Calculated properties

According to r2SCAN with HSE06 band edges, Zr on La's site in LaRhO3 (space group Pnma) (remark: further charges may be stable) has an unpaired electron number in the q = +1 state of 0.00 and an unpaired electron number in the q = 0 state of 1.
At the r2SCAN with HSE06 band edges level, Cl on O's site in Ca2Ta2O7 (space group C2/m) (site 8j at 0.23 0.16 0.21) shows an unpaired electron number in the q = +1 state of 0.00, an unpaired electron number in the q = 0 state of 1 and an unpaired electron number in the q = -1 state of 0.00.